pristine α-Al2O3(0001), reaction Al* + iPrOH(g) → Al(OiPr)* + H* (on O) at a top Al atom (originally bonded to 3 O), 1.37 nm² slab cell | HSE06-D3(BJ)//r2SCAN+rVV10 (remark: not checked against measurements) | reaction energy of the ligand's uptake -1.91 eV
(100) facet of HfF4, reaction HfCl2* + F* + SiCl4(g) → HfCl3* + SiFCl3(g) at a top Hf atom (originally bonded to 6 F), 1.52 nm² slab cell | ωB97M-V//r2SCAN+rVV10 (remark: not checked against measurements; a state may be metastable) | reaction energy of the ligand's uptake 0.06 eV